First-principles data

We ran r2SCAN with a full core hole on the O atom (of those within 4 Å) whose 1s level changes most at an O vacancy (charge 0) in amorphous In-Ga-Zn oxide (In:Ga:Zn = 10:1:1) (remark: such values missed their lab check; a learned potential made the glass; most sites may ionize in a larger cell; some sites include a lasting rearrangement of the glass) and found that its O K-edge XAS onset shift vs. the same atom without the defect (mean of 14 sites) is -0.41 eV, its O K-edge absorption onset shift relative to the same atom without the defect, minimum over 14 sites is -0.76 eV, its O K-edge absorption onset shift relative to the same atom without the defect, maximum over 14 sites is 0.23 eV, its standard deviation (1σ) of the O K-edge absorption onset shift over 14 sites is 0.24 eV, its shift in the O K-edge absorption threshold from that of the same atom with no defect, average of the 3 sites with bonds to 2 indium and 1 gallium atoms is -0.52 eV and its shift of the onset of the O K-edge absorption (relative to the same atom without the defect, mean over the 5 sites where it's bonded to 4 In) is -0.37 eV.

When the gas-phase reaction AsH2(iPr) → AsH3 + propene is calculated with transition-state theory on r2SCAN-D4//PBE0-D3(BJ) (remark: not checked against measurements), the log10 of the HPL rate constant k∞ in s⁻¹ at 200 °C is -11.8, the log10 of the HPL rate constant k∞ in s⁻¹ at 300 °C is -7.3 and the log10 of the HPL rate constant k∞ in s⁻¹ at 400 °C is -4.2.